{"compound": "Sc₄Ga₅Si₃", "space_group": "Cm, no. 8", "method": "r2SCAN+D3(BJ)", "remark": "doubtful: the cell and its end members may not have kept one structure", "mixing enthalpy with respect to Cmcm ScSi₂ and Cmcm ScGa₂ [meV/atom]": 39.55}